DFT results

At the r²SCAN + one-dimensional multiphonon theory with HSE06 coupling level, P on C's site next to Ti on Si's site in 4H-SiC [P63mc] (on the quasi-cubic site of C and the quasi-cubic site of Si, net spin 0 μB at charge +1 and 1 μB at charge 0) (remark: from an extrapolated curve; depends on where the coupling is taken; such values missed their lab check badly, and real capture can be far faster) shows a direct nonradiative multiphonon electron capture cross section at T = 300 K, initial charge state +1 of 2.8e-14 cm².